Computed values

Crystal & Space group & Functional & Valence spin splitting [meV] & Valence spin splitting coefficient α [eV Å] & Conduction spin splitting [meV] & Conduction spin splitting coefficient α [eV Å] \\
\hline
monoclinic KMoO$_{3}$(IO$_{3}$) & P2$_{1}$/c, monoclinic & r2SCAN + SOC & 0.00 & 0.00 & 0.00 & 0.00 \\